Calculations on La2As [I4/mmm] with PBEsol+SOC yield a calculated E_gap of 0.00 eV. With revTPSS, we obtain for AlCdCuS3 [No. 8] a CBM effective mass of 0.18 m0. With HSEsol, we obtain for CaFeRhP2 [F222] (I-4m2 order) a calculated E_gap of 0.00 eV. Calculations on Pd9MnNb2 [No. 123] with DFT (r2SCAN) yield a calculated E_gap of 0.00 eV. With DFT (PBEsol), we obtain for AgMo [No. 51] (remark: without LO-TO splitting) a highest Γ-point phonon frequency of 207 cm-1. Calculations on theta-alumina ([100]–[010] shear strain: +2.25%) with rigid-ion Morse (force field) yield a strain energy of 1.742 meV per atom and a shear stress of 2.779 GPa. With DFT (r2SCAN), we obtain for TaGeBi [No. 129] a V/N of 20.4 Å³/atom. With r2SCAN+D3(BJ), we obtain for WVS3Se [No. 156] a heat of formation of -0.96 eV/atom. Calculations on Ta2LuYO8 [No. 82] with hybrid DFT (HSE06) yield a unit-cell parameter a of 5.173 Å, a c of 10.89 Å, a volumetric mass density of 8.588 g/cm3 and a nearest-neighbor distance averaged over all atoms of 1.951 Å. With rVV10, we obtain for VTe2 (vanadium ditelluride) [No. 205] a polycrystalline shear wave velocity of 2.482 km s⁻¹ and a Debye temperature from elastic wave velocities of 274.9 K. Calculations on phenanthrene (C14H10) (under 2 GPa) with r2SCAN+D3(BJ) yield a lowest ω_opt(Γ) (< 0 if imaginary) of 38.27 cm-1. With OFR2, we obtain for L10 CoPt [P4/mmm] (-0.75% biaxial strain in the (001) plane) a calculated E_gap of 0.00 eV. In the lab, unstrained CoPt (phase not stated) shows a band gap of 0 eV (metallic, no gap).